1. Na2O8Sr3 (C2/c, No. 15): r2SCAN hole self-trapping energy 1.29 eV, depth of the self-trapped hole's level 2.85 eV
2. KLiS4 (C2/c, No. 15): r2SCAN hole self-trapping energy 0.36 eV, depth of the self-trapped hole's level 1.09 eV
3. O3Si2 (R-3c, No. 167): r2SCAN hole self-trapping energy 0.09 eV, depth of the self-trapped hole's level 1.53 eV
4. 14H-CSi: r2SCAN (remark: no self-trapped carrier was found) hole self-trapping energy 0.00 eV
5. magnesite (CMgO3): r2SCAN hole self-trapping energy 0.87 eV, depth of the self-trapped hole's level 2.18 eV
6. CsF6In2K (Pc, No. 7): r2SCAN hole self-trapping energy 1.66 eV, depth of the self-trapped hole's level 3.28 eV
7. Al3F11H4Rb6 (P4/mmm, No. 123): r2SCAN hole self-trapping energy 0.78 eV, depth of the self-trapped hole's level 2.36 eV
8. delafossite YCuO2 (R-3m): r2SCAN hole self-trapping energy 0.16 eV, depth of the self-trapped hole's level 0.62 eV
9. AlCs2F6In (Fm-3m, No. 225): r2SCAN+rVV10 hole self-trapping energy 1.81 eV, depth of the self-trapped hole's level 3.78 eV
10. BeO4W (P6422, No. 181): r2SCAN hole self-trapping energy 0.62 eV, depth of the self-trapped hole's level 1.38 eV
11. Zn4GaAl5S12 (P1): r2SCAN hole self-trapping energy 1.05 eV, depth of the self-trapped hole's level 2.24 eV
12. Ca3O(CO4) (Pnma): r2SCAN hole self-trapping energy 0.91 eV, depth of the self-trapped hole's level 2.17 eV